Formula  Symmetry  System  Theory  Lowest ω$_{opt}$(Γ) (< 0 if imaginary) [1/cm]
PdIrBaO$_{6}$  P312  -  MACE-MPA-0 (machine-learned potential)  82.06
AgPtY$_{2}$  Amm2  -  GGA-PBEsol  79.64
Ba2TaSnO6  P4/mmm  +1.5% uniaxial strain along [110]  GGA-PBEsol  -62.05
Zn$_{3}$SeTe$_{2}$  I$\bar{4}$m2  -  DFT-LDA  42.32